{"compound": "MnRhPtIn", "space_group": "F-43m", "method": "HSE", "remark": "doubtful: the cell is unstable against strain in DFT", "bulk modulus B [GPa]": 164}
{"compound": "TaCoSi", "space_group": "F-43m", "method": "HSE", "calculated VBM–CBM gap [eV]": 1.8}
{"compound": "CaMgTl2BrCl5", "space_group": "P1", "system": "at 4 GPa", "method": "GGA-PBEsol", "atomic volume [Å^3/atom]": 24}
{"compound": "GaAgSe2", "space_group": "P-4m2", "method": "HSE", "calculated VBM–CBM gap [eV]": 0.9, "measured": "GaAgSe2 (I-42d): band gap = 1.81 eV (298 K, direct)"}